Calculated properties

monoclinic CaLaGa3O7 (space group P21, monoclinic)
functional: r2SCAN meta-GGA
calculated non-polar reference's band gap: 3.83 eV

Ba4Zr3TiO12 (space group I4mm)
functional: r2SCAN meta-GGA
calculated non-polar reference's band gap: 3.09 eV

MnIn2SnO6 (space group R3)
functional: r2SCAN+U
calculated non-polar reference's band gap: 0.58 eV

ZnInON (space group Pca21)
functional: r2SCAN meta-GGA
calculated non-polar reference's band gap: 0.43 eV

orthorhombic MgZnSe2 (space group Pna21, orthorhombic)
functional: r2SCAN+rVV10
calculated non-polar reference's band gap: 1.46 eV

rhombohedral Bi2CuFeO6 (space group R3, rhombohedral)
functional: r2SCAN+U
calculated non-polar reference's band gap: 0.31 eV

Sr6Y2Al4O15 (space group C2)
functional: r2SCAN meta-GGA
calculated non-polar reference's band gap: 4.41 eV

Ti3SnO8 (space group P2)
functional: r2SCAN meta-GGA
calculated non-polar reference's band gap: 2.99 eV

orthorhombic HgCd2Se2S (space group Cmc21, orthorhombic)
functional: r2SCAN+rVV10
calculated non-polar reference's band gap: 0.43 eV

orthorhombic Ba(BF4)F (space group Pmn21, orthorhombic)
functional: r2SCAN meta-GGA
calculated non-polar reference's band gap: 7.50 eV

KLaSiSe4 (space group P21)
functional: r2SCAN+rVV10
calculated non-polar reference's band gap: 2.38 eV

rhombohedral Ba3Lu4O9 (space group R3, rhombohedral)
functional: r2SCAN meta-GGA
calculated non-polar reference's band gap: 3.93 eV

monoclinic InGa3O6 (space group Cm, monoclinic)
functional: r2SCAN meta-GGA
calculated non-polar reference's band gap: 2.60 eV